DFT results

The initial uptake of tetrakis(dimethylamido)titanium with no inhibitor on bare tungsten(110) versus amorphous SiO<sub>2</sub>, OH coverage 4.1 nm⁻² (10 Pa precursor partial pressure) was studied in transition-state theory on r²SCAN+rVV10 (no better than guessing on published processes) (remark: this method missed its lab check on sticking probabilities; first steps on ideal surfaces, not a film's selectivity; one patch of a glass that a learned potential made; the slab has a lower form; this approach missed its lab check on selectivity; uptake on SiO2 may be too high; uptake on W(110) may be too high), where its log10 of the relative uptake rate on W(110) versus SiO<sub>2</sub> at 150 °C equals 0.0, its log10 of the relative uptake rate on W(110) versus SiO<sub>2</sub> at 250 °C equals 0.0 and its log10 of the relative uptake rate on W(110) versus SiO<sub>2</sub> at 350 °C equals 0.6.